Calculated properties

r2SCAN+rVV10+SOC gives a Be-for-Al substitution in Al2CTa3 [P4_132, no. 213] (site fraction 1/8) (remark: doubtful: it includes the strain energy of another functional's geometry) a substitution energy of 0.53 eV.
rMS-RPBEl gives the (11-20) facet of BaCuIrNi [R3m, no. 160] (8.4 Å thick layer) a density of states within about 0.2 eV of the Fermi level of 1.038 states/eV per atom.
Measurements on HfO2 (phase not stated) find an electron affinity of 2.5 eV. PBEsol predicts that the (100) facet of monoclinic hafnium oxide (10.0 Å thick layer) has an electron affinity of 3.65 eV.
r2SCAN gives perovskite GaO3Y a formation energy of -3.01 eV/atom.